Simulation summary

With HISS, we obtain for VCu2 (I4/mmm) a DOS within ~0.2 eV of EF of 0.579 states/eV per atom and an average Fermi velocity of 5.456 10⁵ m/s.

With DFT (LDA), we obtain for ZrV3C4 (R-3m) (remark: doubtful: it includes the strain energy of another functional's geometry) an enthalpy of formation of -0.58 eV/atom.

With r²SCAN+D3(BJ), we obtain for a neutral N interstitial defect (Nᵢ) in Ru₆NbTi₅ (Immm, orthorhombic) (24-atom cell) a DOS within ~0.4 eV of EF of 0.397 states/eV per atom.

Calculations on Au4CuSn3 (P-6m2) with DFT (r2SCAN) yield a DOS within ~0.4 eV of EF of 0.372 states/eV per atom.

With hybrid DFT (HSE06), we obtain for Cd₅Rh₂ (Pbam, orthorhombic) a DOS within ~0.4 eV of EF of 0.310 states/eV per atom.

With DFT (PBEsol), we obtain for MnZnAc₂O₆ (C2/m, monoclinic) a computed max. energy gap near EF of 1.477 eV and a computed energy separation between the highest filled and lowest empty states of 1.477 eV.

Calculations on Pb on the In site (PbIn) (next to 2 As and 2 P) in Ga₅In₂P₆As (P1, triclinic) (1 in 4) with DFT (PBEsol) yield a substitution energy E_sub of 1.51 eV.

Calculations on the (010) surface of ScRh6Ga5 (Cmmm) (19.2 Å film) with optB88-vdW yield an electron work function of 5.13 eV.

Calculations on a SnAu₂Sb(112̄0) slab (R3̄m, rhombohedral) (8.1 Å film) with DFT (PBEsol) yield a surface energy per unit area of 0.71 J m-2.

With PET-MAD-S 1.6 (machine-learned potential), we obtain for ordered Sr₂PtCd₃Al₂.₅Ga₁.₅ (Fmm2, orthorhombic) a bulk elastic modulus of 56 GPa.

With DFT (r2SCAN), we obtain for Pd₄Cu₄Fe (I4/mmm, tetragonal) a theoretical density of 10.26 g/cm3, a mean NN distance of 2.531 Å, a lattice constant a of 7.843 Å, a lattice parameter c of 3.873 Å and an average distance d_avg from Cu to the 12 nearest atoms of 2.640 Å.

Calculations on VMnCoS₄ (Cm, monoclinic) with DFT (PBEsol) yield a DOS within ~0.4 eV of EF of 0.574 states/eV per atom, a spin polarization near EF of -10.24 %, a GH of 85.88 GPa, a polycrystalline Young's modulus (Hill) of 211.2 GPa, an ω_max(Γ) of the simulation cell of 462.4 cm-1 and a largest on-site spin moment of 1.218 μ_B.

With DFT (PBEsol), we obtain for ordered Cs₀.₅Rb₀.₅TcF₆ (R3̄m, rhombohedral) an enthalpy of formation of -2.33 eV/atom.

Calculations on PdSnSe2 (R-3m) with DFT (PBEsol) yield a lowest zone-centre optic mode frequency (negative when imaginary) of 88.62 cm-1.

With HSE06+BSE, we obtain for GaAgMg₂S₄ (I4̄2m, tetragonal) a 589 nm reflectivity of 17.35 % and an index of refraction n for 589 nm light of 2.428.

With PET-OMat-S+D3(BJ) (machine-learned potential), we obtain for HfAgLiBa₂S₅ (P1̄, triclinic) a GH of 20.76 GPa, a polycrystalline Young's modulus (Hill) of 54.37 GPa, an ω_max(Γ) of the simulation cell of 445.5 cm-1, a polycrystalline Poisson's ratio ν (Hill average) of 0.310, an aggregate compressional wave velocity VP of 3.807 km/s and a polycrystalline shear wave velocity of 1.999 km/s.

With hybrid DFT (HSE06), we obtain for RhKSe₂ (P3̄m1, trigonal) an effective mass of electrons of 0.35 m₀.

With DFT (PBEsol), we obtain for the (10-10) surface of ZrCrGe (P-62m) (17.5 Å film) a surface energy per unit area of 2.50 J m-2.

Calculations on Zn₃Pd₂PtZr₃ (P6̄2m, hexagonal) with DFT (r2SCAN) yield an enthalpy of formation of -0.68 eV/atom.

With hybrid DFT (HSE06), we obtain for a (100) film of BaPt4Si4 (about 13 Å thick (on the ordered crystal's own axes), with Ir for the outermost Pt) a computed VBM–CBM gap of 0.00 eV.

Calculations on neutral K on the Pb site (KPb) in HfPbK₂Se₄ (P2/m, monoclinic) (32-atom cell, from the pure elements) with DFT (r2SCAN) yield a formation energy of -0.32 eV.

Calculations on Li₂RbBr₂Cl (Imm2, orthorhombic) with DFT (PBEsol) yield a mean atomic volume of 25.2 Å3/atom.

Calculations on Pb substituting for Sb (site 3 of 3) in La4Ni3Sb8 (Fmm2) (1 in 16) with TASK yield a DOS within ~0.4 eV of EF of 0.493 states/eV per atom.

With r²SCAN+rVV10+SOC, we obtain for SnGe2Te3 (P3m1) a computed max. energy gap near EF of 0.340 eV and a computed energy separation between the highest filled and lowest empty states of 0.340 eV.